Computed values

| Formula | Symmetry | System | Theory | Remark | Result |
|---|---|---|---|---|---|
| gallium zinc oxide (amorphous, 1 Ga per 1 Zn) | - | Ga atom (bonded to 4 O; 3.19 Å from the defect) at an O vacancy holding one H (charge +1; as H on metal; the missing O was bonded to 2 Ga and 1 Zn; nearest metals Ga at 1.8 Å, Zn at 2.1 Å, Ga at 2.8 Å, Zn at 2.9 Å and Ga at 3.2 Å) | r²SCAN | such values missed their lab check; a learned potential made the glass | quadrupole coupling C_Q of ⁷¹Ga 14.3 MHz; field-gradient asymmetry η 0.40 |
| amorphous phase of In-Ga-Zn-O with 1:4:1 cation stoichiometry | - | O atom (bonded to 1 In and 3 Ga at 1.84 to 2.61 Å), sample 6, generated by quenching, no defect introduced | LAK on r2SCAN geometries | such values missed their lab check; a learned potential made the glass | quadrupole coupling C_Q of ¹⁷O 2.97 MHz |
| a single Zn adatom at a B step (with a triangular microfacet) of Cu(111) | - | - | PBEsol | - | energy at the step's foot relative to the terrace -0.619 eV |
| ZrN (zirconium nitride) | Fm-3m | under hydrostatic tension | PBEsol | past the first instability in r2SCAN | hydrostatic tensile stress (at 8% mean linear strain) 37.5 GPa; hydrostatic tensile stress (at 10% mean linear strain) 41.1 GPa; hydrostatic tensile stress (at 12% mean linear strain) 43.3 GPa; hydrostatic tensile stress (at 14% mean linear strain) 44.5 GPa; hydrostatic tensile stress (at 16% mean linear strain) 44.8 GPa; hydrostatic tensile stress (at 18% mean linear strain) 44.5 GPa |
| monoclinic zirconia | - | Au_{Zr} center, charge +2, spin 1/2, about C1 symmetry, nucleus: Au with 6 O at 1.96 to 2.07 Å, part of the defect, 2.89 Å from the atom with the most spin | HSE06 | transition-metal guests' couplings missed their lab check | principal ¹⁹⁷Au hyperfine value (smallest in size) -2.55 MHz; principal ¹⁹⁷Au hyperfine value (middle in size) -2.74 MHz; principal ¹⁹⁷Au hyperfine value (largest in size) -2.93 MHz; core-polarization part of the isotropic ¹⁹⁷Au hyperfine coupling 0.14 MHz |
| NiAl | Pm-3m | randomly placed Sn atoms on Al sites, 11.8 per 100 lattice sites, or 24% of the Al sites | r2SCAN on PBEsol geometries | - | density of states at the Fermi level 0.32 states/(eV atom) |
| amorphous-phase TeO2 | - | reaction Te-O + NH3 → Te-NH2 + H-O of one molecule with one Te-O bond, site selected for a low-lying product state, Te–O distance 2.12 Å, first shell of 4 O for the attacked Te and 2 Te for the leaving O, Te–O–Te = 141° | rev-vdW-DF2 on r2SCAN+rVV10 geometries | barely checked against measurements; a learned potential made the glass; probably about 0.2 eV too low, to judge by coupled cluster on molecules; the highest of 2 saddles | transition-state energy (relative to the free gas and the empty glass) 1.09 eV |
| W(110) carrying one adatom | - | reaction W(CO)5* → W(CO)5(g) at the added W atom (originally bonded to 4 W), 1.77 nm² supercell | RPBE//r2SCAN+rVV10 | not checked against measurements; a state may be metastable | desorption energy of the etch product 3.44 eV |
| OH-terminated amorphous SiO2 (4.1 OH nm⁻²) | - | band of the O-H stretch of hydrogen-bonded OH bonded to Si (2 modes per cell) at the reacting site before the step O-H* + O-MoOCl3* → (O)2MoOCl2* + HCl (earlier: MoOCl4 binds at O-H and loses Cl as HCl), 1.5 nm² surface cell | PBEsol | not checked against measurements; one small patch, and a learned potential made the glass | infrared intensity (per cell, field normal to the surface) 160 km/mol |
| polar orthorhombic (Pca21) Hf0.25Zr0.75O2 with Sc on 12.5% of the cation sites and compensating vacancies on 3.12% of the O sites | - | stress-free, single Zr21Hf7Sc4O62 special quasirandom structure, collective polarization reversal through the Pbcm intermediate with oxygen crossing the cation planes | r2SCAN+rVV10 | not checked against measurements | switching barrier 171.1 meV per formula unit; energy of the reversed state relative to the start, with the dopants left in place 12.7 meV per formula unit; spontaneous polarization (half the charge switched along c) 73.4 μC/cm² |
| amorphous HfO2 surface at a coverage of 6.7 OH per nm² | - | Ti atom (in C9H21O3Ti; bonded to 3 O, and to 2 O of the surface) of the adsorbed product of the step O-H* + Ti(OiPr)4 → O-Ti(OiPr)3* + iPrOH, areal coverage of 0.84 per square nanometer | HSE06 ΔSCF on r2SCAN+rVV10 geometries | its lab check passed, but had no case like this; one small patch, and a learned potential made the glass; its calibration, in a metal, may not carry over; the product may have lower forms; less sure for a transition metal in a compound | core-level Ti 2p3/2 binding energy (from the vacuum level of the adsorbate-free surface, calibrated to one measured line) 461.92 eV |
| H-terminated Si(111) (one H per surface Si atom) | - | etch step (*Si)SiH2Cl + HF(g) + H2O(g) → *SiH + H2O(g) + SiH2ClF(g) (HF breaking the last Si-Si back bond, with H2O as the proton's relay), cell area 1.15 nm² | HSE06-D3(BJ)//r2SCAN+rVV10 with a CCSD(T) cluster correction | r2SCAN+rVV10 missed its lab check on barriers | transition-state energy (relative to the separated reactants) 0.69 eV |
| amorphous Al2O3 surface at a coverage of 7.2 OH per nm² | - | O atom (bonded to C and Ti, and to Al of the surface; O-C 1.44 Å, O-Ti 1.99 Å, O-surface Al 1.89 Å) of intact adsorbed Ti(OiPr)4, areal coverage of 0.45 per square nanometer | r2SCAN+rVV10 | one small patch, and a learned potential made the glass; the surface is metastable, as it has a lower form; a bond of the surface opens | height above the adsorbate-free surface's top heavy atom -0.1 Å |
| amorphous La2O3 | - | reaction La-O + NH3 → La-NH2 + H-O of one molecule with one La-O bond, at one 2.46 Å bond picked as typical, with the attacked La bonded to 7 O, and the leaving O to 4 La at angles of 104°, 106° and 135° to the bond | PBE0-D3(BJ) on r2SCAN+rVV10 geometries | not checked against measurements; a learned potential made the glass; other bonds change too; the search is unsure in glasses with a metal; includes a lasting rearrangement of the glass | energy of the molecule beside the bond before it reacts (relative to the free gas and the empty glass) -0.69 eV |
| Mo(110), with half a layer of O in threefold hollows (2×1) | - | C atom (bonded to H, 2 C and Hf; one of 10 alike) of intact adsorbed HfCp2Cl2, coverage 0.89 per nm² | RPBE ΔSCF on r2SCAN+rVV10 geometries | its lab check passed, but had no case like this; the hole is probably overscreened in this small cell | core-level C 1s binding energy (from the Fermi level, calibrated to one measured line) 285.19 eV |
| reaction Si3H8* → SiH3SiH2* + SiH3* on Ru/Si-terminated CsCl-type RuSi(110) precovered with 7.2 Cl per nm² | - | supercell area of 0.97 nm² | harmonic transition-state theory on optB88-vdW//rev-vdW-DF2 | the same calculation in rev-vdW-DF2 missed its lab check on clean surfaces' barriers; the surface itself rearranges; an adsorbate has partly split; the layer rearranges into a higher form than its reference, and a lower one may exist; only an estimate, as no saddle converged | log10 of the backward rate constant in s⁻¹ (300 °C, per site at unit coverages) 8.0 |